First-principles data

r2SCAN ΔSCF on r2SCAN+rVV10 geometries predicts that a Sb atom (in C2H7NSSb; bonded to N and S, and to O of the surface) of the adsorbed product of the step O-Sb(NMe2)2* + H2S → O-Sb(NMe2)(SH)* + HNMe2 (earlier: Sb(NMe2)3 binds at O-H and loses NMe2 as HNMe2) on hydroxylated α-cristobalite SiO2(101) (single silanols, 4.9 OH/nm²) (surface concentration Γ = 0.61 nm⁻²) (remark: not checked against measurements; the product may have lower forms) has an initial-state part of the Sb 3d5/2 shift (relative to Sb bonded to 3 N in gaseous Sb(NMe2)3) of 1.69 eV.